Computed values

- ordered Sn0.5Ge0.5 (P3m1, trigonal), -2% (0001) biaxial strain: GFN1-xTB (tight binding) average volume per atom 27.9 Å³ per atom
- Hf2Ti3N5 (C2/m), -1.6% biaxial strain in the (001) plane: WC average volume per atom 10.1 Å³ per atom